{"formula": "MoCl₅ adsorbed on the clean Mo(110) surface", "case": "coverage 0.89 per nm², reacted: split into MoCl (on Mo) and 4 × Cl (on Mo), 4 Mo-Cl bonds opened", "xc": "vdW-DF2", "remark": "the same calculation in r2SCAN+rVV10 missed its lab check; other products may be lower", "reactive adsorption energy from the gas (negative if exothermic) [eV]": -6.63}